## TaScP2 (R-3m)
r2SCAN results
remark: without LO-TO splitting
top optical phonon: 381 cm-1

## ordered Mg0.25Zn0.75Te (Pmm2)
r2SCAN results
remark: without LO-TO splitting
top optical phonon: 271 cm-1